Crystal  Space group  System  Method  Remark  Result
4H-carborundum  No. 186  Na on the C site (Na_C), 4H, C(h) site, q = +3, Na off-site in an interstitial-vacancy-like geometry, no phonon-carrier scattering, n_def = 1e20 cm⁻³, isotropic average  r2SCAN + T-matrix and Boltzmann transport  this method missed its lab check on dopants that give free carriers; the defect's scattering is probably a little low  lattice thermal conductivity at 300 K (free paths limited by boundaries to 20 nm) 22.4 W/(m K); lattice thermal conductivity at 300 K (free paths limited by boundaries to 100 nm) 43.5 W/(m K); lattice thermal conductivity at 300 K (free paths limited by boundaries to 1000 nm) 68.6 W/(m K)
C (carbon)  No. 227  F on a lattice site (F_C), 1 × 10²⁰ cm⁻³ neutral defects, each with 1 unpaired spin  HSE06 (partly with r2SCAN force constants) + T-matrix and Boltzmann transport  the same calculation in r2SCAN missed its lab check; leaves out scattering by the defect's spin or reorientation; from a small supercell, whose images affect the defect strongly  lattice thermal conductivity at 300 K (with only the defect's mass change) 1830 W/(m K); lattice thermal conductivity at 300 K (with only the defect's force-constant change) 768 W/(m K)
wurtzite aluminium nitride  -  H on the N site (H_N), defect charge -1, spin moment 1 μ_B, off-center H in a vacancy-interstitial-like configuration, scattering by free carriers excluded, direction-averaged  r2SCAN + T-matrix and Boltzmann transport  this method missed its lab check on dopants that give free carriers; the defect's scattering is probably a little low; leaves out scattering by the defect's spin or reorientation; the change in the bonds probably reaches beyond the atoms calculated  lattice thermal conductivity at 300 K (1e17 defects/cm³) 342 W/(m K); lattice thermal conductivity at 300 K (1e18 defects/cm³) 326 W/(m K); lattice thermal conductivity at 300 K (1e19 defects/cm³) 246 W/(m K); lattice thermal conductivity at 300 K (1e20 defects/cm³) 105 W/(m K)
ZnInGaO₄ (IGZO)  No. 160  Be on the Zn site (Be_Zn), ordered structure, neutral charge state, defect concentration 1×10²⁰ cm⁻³  PBEsol (partly with r2SCAN force constants) + T-matrix and Boltzmann transport  the same calculation in r2SCAN missed its lab check; the real, disordered material conducts heat much less well  lattice thermal conductivity at 300 K (perpendicular to c) 22.8 W/(m K); lattice thermal conductivity at 300 K (along c) 17.5 W/(m K)